Computed values

- atomic Cl adsorbed on α-quartz SiO2(10-10) with 7.6 vicinal silanols per nm², coverage 0.76 per nm²: ωB97M-V//r2SCAN+rVV10 (remark: the same calculation in r2SCAN+rVV10 missed its lab check) adsorption energy (negative if bound) -0.18 eV, adsorption energy per half Cl₂ molecule consumed, free Cl₂ as reference 1.07 eV
- adsorbed Al(CH₃CH(CH₂)CH₃)Br₂ on the Al-terminated (110) facet of Al₃Ti: RPBE//rev-vdW-DF2 (remark: the same calculation in rev-vdW-DF2 missed its lab check) adsorption energy E_ads (negative = bound) -0.80 eV, formation energy ΔEf with respect to solid aluminum and gaseous HBr, CH₄ and H₂ 0.25 eV
- RuF₄ on the CH₃-modified RuAl(100) slab (aluminum termination, initial CH₃ surface density 5.6 per nm²), 1.07 nm² cell: optB88-vdW//rev-vdW-DF2 (remark: the same calculation in rev-vdW-DF2 missed its lab check on clean surfaces; the layer rearranges into a higher form than its reference, and a lower one may exist) adsorption energy E_ads (negative = bound) -7.22 eV, E_ads − E_ads(clean surface), positive if weaker 1.40 eV
- adsorbed SiH₂Cl₂ on Si–Ti-terminated C54-TiSi₂(131) (lattice constants ordered a < b < c): optB88-vdW//rev-vdW-DF2 (remark: the same calculation in rev-vdW-DF2 missed its lab check; some starts fell apart, so it may be short-lived) adsorption energy E_ads (negative = bound) -1.58 eV, formation energy taking HCl(g), SiH₄(g) and H₂(g) as reference states -3.23 eV
- O₃ on fluorinated m-ZrO₂(-111), surface F density 18.0 × 10¹⁴ cm⁻², coverage 0.75 per nm², intact: ωB97M-V//r2SCAN+rVV10 (remark: not checked against measurements; the surface is metastable, as it has a lower form) adsorption energy (negative if bound) -0.47 eV
- acetic acid adsorbed on Ge(100)-(2×1), with one OH and one H on each dimer, and every OH on the same side of the row, coverage 0.78 per nm², intact: rev-vdW-DF2//r2SCAN+rVV10 (remark: not checked against measurements) adsorption energy (negative if bound) -0.84 eV
- aniline adsorbed on a free monolayer of MoS2, coverage 0.72 per nm², intact: RPA@PBEsol//r2SCAN+rVV10 (remark: not checked against measurements) adsorption energy (negative if bound) -0.53 eV
- H2S adsorbed on GaN(0001), with three Cl for every four top Ga atoms, coverage 0.95 per nm², intact: r2SCAN+rVV10 (remark: not checked against measurements; the slab has an unscreened polarization field; a bond of the surface opens) adsorption energy (negative if bound) -0.45 eV
- acetic acid adsorbed on bare β-Ga2O3(010), coverage 0.73 per nm², intact: ωB97M-V//r2SCAN+rVV10 (remark: the surface is metastable, as it has a lower form; at best metastable, as a reacted form is lower in r2SCAN+rVV10; a bond of the surface opens) adsorption energy (negative if bound) -2.18 eV
- CoCp(CO)2 adsorbed on hydroxylated α-Al2O3(0001), with 15.3 bridging OH per nm², coverage 0.73 per nm², intact: r2SCAN+rVV10 (remark: not checked against measurements) adsorption energy (negative if bound) -0.83 eV
- MeCHO adsorbed on bare monoclinic WO3(001), coverage 0.92 per nm², intact: rev-vdW-DF2//r2SCAN+rVV10 adsorption energy (negative if bound) -1.10 eV
- OH adsorbate on a clean CoSi₂(111) substrate ending in a Si/Co/Si trilayer, coverage 0.91 per nm², intact: r2SCAN+rVV10 (remark: not checked against measurements) adsorption energy (negative if bound) -3.92 eV
- Zr(NMe2)4 adsorbed on bare Mo(110), coverage 0.89 per nm², intact: vdW-DF2 (remark: the same calculation in r2SCAN+rVV10 missed its lab check) adsorption energy (negative if bound) -1.92 eV
- CO on aminated monoclinic-phase HfO₂(001), 3.8 μ₂-NH₂ and 3.8 μ₂-OH per nm², coverage 0.95 per nm², intact: RPBE-D3//r2SCAN+rVV10 (remark: not checked against measurements; the surface is metastable, as it has a lower form) adsorption energy (negative if bound) -0.28 eV
- InMe3 adsorbed on AlN(0001), with NH2 on three in four of the top Al atoms and NH3 on the rest, coverage 1.00 per nm², intact: rev-vdW-DF2//r2SCAN+rVV10 (remark: not checked against measurements; the slab has an unscreened polarization field) adsorption energy (negative if bound) -0.69 eV
- MgCp2 adsorbed on amorphous Si3N4 with 4.3 NH2 and 4.3 NH per nm², coverage 0.86 per nm², intact: ωB97M-V//r2SCAN+rVV10 (remark: not checked against measurements; partly dissociated, with a bond stretched by over 18%; one small patch, and a learned potential made the glass; the surface is metastable, as it has a lower form) adsorption energy (negative if bound) -1.31 eV
- SiH3(NMe2) adsorbed on Si(100)-(2×1), with one NH2 and one H on each dimer, and every NH2 on the same side of the row, coverage 0.85 per nm², intact: ωB97M-V//r2SCAN+rVV10 (remark: not checked against measurements) adsorption energy (negative if bound) -0.45 eV
- Sn(NMe2)4 adsorbed on bare Ru(0001), coverage 0.99 per nm², intact: rev-vdW-DF2 (remark: the same calculation in r2SCAN+rVV10 missed its lab check; partly dissociated, with a bond stretched by over 18%; at best metastable, as a reacted form is lower in r2SCAN+rVV10) adsorption energy (negative if bound) -3.92 eV
- N2O adsorbed on Cu(111): rev-vdW-DF2 (remark: this method missed its lab check) adsorption energy E_ads (negative = bound) -0.15 eV, formation energy taking NH₃(g), H₂O(g) and H₂(g) as reference states 4.24 eV
- CH₃F adsorbed on the Ir(111) surface: optB88-vdW//rev-vdW-DF2 (remark: the same calculation in rev-vdW-DF2 missed its lab check) adsorption energy E_ads (negative = bound) -0.28 eV, formation energy taking CH₄(g), HF(g) and H₂(g) as reference states 0.79 eV
- SiH₂I₂ adsorbed on hydroxylated wurtzite ZnO(10-10), with 3.0 terminal OH, 3.0 bridging OH and 3.0 H₂O per nm², coverage 0.75 per nm², intact: HSE06-D3//r2SCAN+rVV10 (remark: not checked against measurements; at best metastable, as a reacted form is lower in r2SCAN+rVV10) adsorption energy (negative if bound) -1.49 eV
- BCl₃ adsorbed on the Ni(111) surface: r2SCAN+rVV10//rev-vdW-DF2 (remark: the same calculation in rev-vdW-DF2 missed its lab check) adsorption energy E_ads (negative = bound) -1.55 eV, formation energy taking HCl(g), BH₃(g) and H₂(g) as reference states -3.96 eV
- SiMe4 adsorbed on hydroxylated bixbyite Y2O3(111), with 3.1 bridging OH per nm², coverage 0.52 per nm², intact: r2SCAN+rVV10 (remark: not checked against measurements) adsorption energy (negative if bound) -0.58 eV
- CF4 adsorbed on chlorinated rutile TiO2(110), with 2.6 terminal Cl and 2.6 bridging Cl per nm², coverage 0.87 per nm², intact: ωB97M-V//r2SCAN+rVV10 (remark: not checked against measurements; depends on the slab's thickness) adsorption energy (negative if bound) -0.49 eV
- PH₃ adsorption complex on Si₀.₅Ge₀.₅(100)-(2x1) at an hydrogen coverage of one atom per dimer atom, coverage 0.82 per nm², intact: rev-vdW-DF2//r2SCAN+rVV10 (remark: not checked against measurements; one random arrangement of the alloy) adsorption energy (negative if bound) -0.22 eV
- GaMe3 adsorbed on bare α-MoO3(010), coverage 0.77 per nm², intact: RPBE-D3//r2SCAN+rVV10 (remark: not checked against measurements; the gap nearly closes, so it's sensitive to the cell and method; at best metastable, as a reacted form is lower in r2SCAN+rVV10) adsorption energy (negative if bound) -0.38 eV
- MeCHO adsorbed on bare β-Mo2N(001), coverage 0.69 per nm², intact: rev-vdW-DF2 (remark: the same calculation in r2SCAN+rVV10 missed its lab check; the surface is metastable, as it has a lower form) adsorption energy (negative if bound) -2.00 eV
- H2O adsorbed on Pt(111), with a quarter layer of O in fcc hollows (2×2), coverage 0.94 per nm², intact: RPBE (remark: not checked against measurements) adsorption energy (negative if bound) -0.09 eV